We ran HSE06 on a neutral vacancy on the Si sublattice (V_Si) (next to 2 Ge and 2 Si) in Ge₃Si₅ (P4̄m2, No. 115) (cell size N_atoms = 32) and found that its calculated E_LUMO − E_HOMO is 0.000 eV.
We ran HSE06 on a substitutional C impurity at the P site (C_P) in Ga₄PAs₂Sb (Amm2, No. 38) (1/4 substitution) and found that its calculated E_LUMO − E_HOMO is 0.000 eV.
When a substitutional Er impurity at the W site (Er_W) in 2H-WS₂ (P6₃/mmc, No. 194) (1/8 substitution) is calculated with DSH, the calculated E_LUMO − E_HOMO is 0.000 eV.
We ran LDA on a substitutional Mo impurity at the Zr site (Mo_Zr) in ZrSe₃ (P2₁/m, No. 11) (1/12 substitution) (remark: doubtful: the moment doesn't fit the electron count, so bands are partly filled on this k-mesh) and found that its calculated E_LUMO − E_HOMO is 0.000 eV.
We ran HSE06+D3(BJ) on a substitutional Cd impurity at the Se site (Cd_Se) in beta-InSe (P6₃/mmc, No. 194) (1/16 substitution) and found that its calculated E_LUMO − E_HOMO is 0.000 eV.
When Se substituting for Br in KIBr2 (R-3m) (1 in 14) is calculated with r2SCAN+rVV10 (remark: doubtful: the run may have ended in a false, metastable or unconverged electronic or spin state), the calculated E_LUMO − E_HOMO is 0.000 eV.
When a neutral native Hf interstitial (Hfᵢ) in HfPt₃S₂Se₆ (Cm, No. 8) (cell size N_atoms = 24) is calculated with r2SCAN+D3(BJ), the calculated E_LUMO − E_HOMO is 0.000 eV.
When In2Al5As6Sb (R3m) is calculated with BLYP, the calculated E_LUMO − E_HOMO is 0.000 eV.
When a neutral Li interstitial (Liᵢ) in W₂SSe₃ (Imm2, No. 44) (cell size N_atoms = 24) is calculated with OFR2, the calculated E_LUMO − E_HOMO is 0.000 eV.
When a substitutional As impurity at the O site (As_O) in antiperovskite Ba₃SnO (1/8 substitution) is calculated with BEEF-vdW, the calculated E_LUMO − E_HOMO is 0.000 eV.
We ran HSE06 on a substitutional S impurity (S_C) (site 1 of 2) in C (R3̄m, No. 166) (6.25% S substitution) and found that its calculated E_LUMO − E_HOMO is 0.000 eV.
We ran rev-vdW-DF2 on a substitutional C impurity at the As site (C_As) in GeAs₂Te₄ (R3̄m, No. 166) (1/8 substitution) and found that its calculated E_LUMO − E_HOMO is 0.000 eV.